Calculated properties

PBEsol on HSE06 geometries run on magnesia, Na dopant on a Mg site complexed with a vacancy on the Mg sublattice, charge -1, spin 1, about C2v symmetry, nucleus: Mg with 6 O at 2.02 to 2.16 Å, 2.02 Å from the atom with the most spin, mean of 2 alike finished: quadrupole coupling eQVzz/h of ²⁵Mg = 3.70 MHz, net spin on the atom (in its Voronoi cell) = -0.003 electrons